Calculated properties

Within r2SCAN+rVV10, WTe₂ (space group P6̄m2, hexagonal) (-0.5% biaxial strain in the (0001) plane) is found to have a conduction-band effective mass of 0.46 m_0.
GeC₂N₂Se₂ (space group P1̄, triclinic) was studied in mBJ, where its conduction-band effective mass equals 0.83 m_0.
Cd₆S₂SeTe₃ (space group Cm, monoclinic) (-1% biaxial strain in the (001) plane) was studied in MS2, where its conduction-band effective mass equals 0.10 m_0.
BeCd₃S₂Te₂ (space group Pm, monoclinic) (-1.5% biaxial strain in the (001) plane) was studied in HSE06, where its conduction-band effective mass equals 0.18 m_0.
Within r2SCAN+rVV10, RhBaO₆I (space group P312, trigonal) (at 10 GPa) is found to have a conduction-band effective mass of 1.20 m_0.
Within PBEsol, PbSr₃O₄ (space group Pm3̄m, cubic) is found to have a conduction-band effective mass of 0.31 m_0.
Within rev-vdW-DF2, RuO₄ (space group C2/c, monoclinic) (-3% biaxial strain in the (100) plane) is found to have a conduction-band effective mass of 2.35 m_0.
CdBe₂Se₃ (space group Cc, monoclinic) was studied in PBEsol, where its conduction-band effective mass equals 0.19 m_0.
Al₂SSe₂ (space group I4₁md, tetragonal) (-3.6% uniaxial strain along [110]) was studied in r2SCAN, where its conduction-band effective mass equals 0.43 m_0.
Within SCAN+rVV10, GaSCl (space group Amm2, orthorhombic) (+1.5% biaxial strain in the (001) plane, other dimensions held) is found to have a conduction-band effective mass of 0.31 m_0.
Within LDA, C18H10Cl2O2S2 (space group P-1) (-2.4% uniaxial strain along [100]) (remark: doubtful) is found to have a conduction-band effective mass of 7.31 m_0.
Within rVV10, C3H20N4O10 (space group Fmm2) (at 4 GPa) is found to have a conduction-band effective mass of 0.64 m_0.